First-principles data

Q: What does a collision-limit estimate on ωB97M(2)//PBE0-D3(BJ) give for the gas-phase reaction B(SiMe3)Cl2 → BCl2 + SiMe3 (remark: not checked against measurements)?
A: The log₁₀ of the upper-bound high-pressure-limit rate coefficient in s⁻¹ at 200 °C is -23.2, the log₁₀ of the upper-bound high-pressure-limit rate coefficient in s⁻¹ at 300 °C is -16.0 and the log₁₀ of the upper-bound high-pressure-limit rate coefficient in s⁻¹ at 400 °C is -10.9.

Q: What does PBEsol at r2SCAN's lattice give for a Mg_{Hf} center in monoclinic HfO2 (charge -2, C1 symmetry, atom: the defect's Mg, with 7 O as neighbours)?
A: The largest wavenumber from the one-atom partial Hessian (rest of the lattice frozen) is 308 cm⁻¹.

Task: estimate the r2SCAN+rVV10 result for H2S on Si0.5Ge0.5(100) with mixed Si–Ge dimers, OH on the Si end and H on the Ge end, on alternate sides of the row (molecular adsorption, coverage 0.82 nm⁻²) (remark: one random arrangement of the alloy).
Answer: Bader charge on the adsorbate (net, positive for electron loss) 0.03 e and change in vacuum level on adsorption 0.10 eV

Q: What does r²SCAN give for the recoil ejection of Al from the surface of pristine aluminum (100) surface (kick 50° from the outward normal at a random open azimuth to the Al atom, which has 8 Al-Al bonds to the surface and is outermost, 1.27 nm² cell at 0 K)?
A: The mean length of its Al-Al bonds to the surface (before the kick) is 2.83 Å, the Bader partial charge on the recoil aluminum atom before it is kicked is 0.03 e and the mean Bader charge on the bonded Al neighbors before the kick is 0.00 e.

Task: estimate the one-shot HSE06 on r2SCAN+rVV10 orbitals and geometries result for a freestanding (-111)-oriented monoclinic ZrO2 (P21/c) thin film with a thickness of 5 cation layers (1 H2O(ads) per side per cell, cell area 44 Å²) (remark: the same calculation in r2SCAN+rVV10 missed its lab check).
Answer: surface energy per unit area (mean of both faces, relative to the crystal and free H2O at 0 K) 0.62 J m⁻² and E_ads per H2O on the clean slab (negative if exothermic) -1.170 eV

Q: What does ωB97M-V/C-PCM//B3LYP-D4 with no outer waters and a literature proton hydration energy give for the acid dissociation [MnF2(H2O)4] ⇌ [MnF2(OH)(H2O)]⁻ + H⁺ + 2 H2O in water (remark: the same calculation in ωB97M-V/SMD missed its lab check)?
A: The acid dissociation exponent at 25 °C is 12.1.

Q: What does r2SCAN+rVV10 give for a near-interfacial H_i defect in the a-HfO2/single-layer WSe2 heterostructure (0.4 Å into the monolayer WSe2 from interface 1, bonded to 1 O at charge +1, bonded to 1 Hf at charge -1) (remark: one site in one model; its depth differs with its charge; the same calculation in HSE06 missed its lab check)?
A: The effective correlation energy U_eff at charge state 0 is -2.56 eV.

Q: What does r2SCAN+rVV10//rev-vdW-DF2 give for the surface step WOF4* + Al* → WOF3* + AlF* on the (110) face of tungsten (remark: the same calculation in rev-vdW-DF2 missed its lab check; the path may rise further; only an estimate, as no saddle converged)?
A: The activation barrier from reactants adsorbed at infinite separation is 0.05 eV.

Q: What does ωB97M-V//ωB97X-D3(BJ) give for neutral loss of NO on electron ionization of gaseous Co(CO)2(NO)(OH2) (products: Co(CO)2(OH2)⁺ + NO + 2 e⁻) (remark: not checked against measurements; spin-contaminated)?
A: The thermodynamic energy threshold E_thr at 0 K is 7.51 eV.

Q: What does HSE give for V_{O}–N_{O} in beta-Ga2O3 (charge 0, spin 1/2, on the O site with 3 Ga at a mean 1.91 Å and the O site with 4 Ga at a mean 2.01 Å, about Cs symmetry, nucleus: Ga with 3 O at 1.85 to 1.88 Å, with the most spin) (remark: this charge is never the stable one; the isotropic part lacks core polarization)?
A: The A_iso(⁶⁹Ga) is 2589 MHz and the dipolar hyperfine coupling T(⁶⁹Ga) (A∥ = A_iso + 2T) is 80.5 MHz.

Task: estimate the r2SCAN+rVV10 result for a 4-atom Mn cluster on α-cristobalite SiO2(101) with 4.9 single silanols per nm² (remark: this method missed its lab check; reactions weren't searched for, so a lower one may exist).
Answer: energy of the surface-bond-breaking configuration relative to the lowest-energy intact configuration -1.90 eV

Q: What does HISS + transition-state theory with a kT/h prefactor give for V_O defect in the interface region of a-HfO2 on a-SiO2 (5.4 Å into the amorphous SiO2 from interface 1, total charge +1, reaction: Si-H-Si → Si-Si + H on a nearby anion) (remark: one path at one site in one model; not checked against measurements)?
A: The lg(kf/s⁻¹), ZPE-corrected, at 125 °C is -15.1, the lg(kf/s⁻¹), ZPE-corrected, at 400 °C is -3.4, the log10 k_−1 (k_−1 in s⁻¹, reverse step, ZPE-corrected) at 125 °C is -16.5 and the log10 k_−1 (k_−1 in s⁻¹, reverse step, ZPE-corrected) at 400 °C is -4.2.